Calculated properties

tetragonal CeCoPH (space group No. 129); r²SCAN; μ_0M: 0.026 T; degree of spin polarisation at the Fermi energy: -29 %
hexagonal Sr (space group No. 194); r²SCAN; μ_0M: 0.024 T; degree of spin polarisation at the Fermi energy: -44 %
hexagonal MnFe6Ge6 (space group No. 191); r²SCAN; μ_0M: 1.13 T; degree of spin polarisation at the Fermi energy: -13 %
triclinic NiCr(PO4)2 (space group No. 1); r2SCAN+U; μ_0M: 0.22 T
rhombohedral CaIrF6 (space group No. 148); r²SCAN; μ_0M: 0.097 T
hexagonal Y2Ni2Te (space group No. 187); r²SCAN; μ_0M: 0.099 T; degree of spin polarisation at the Fermi energy: -5 %
CeAsP4 (space group P21/m); r²SCAN; μ_0M: 0.086 T
trigonal Na3CrCl6 (space group No. 163); r2SCAN+U; μ_0M: 0.14 T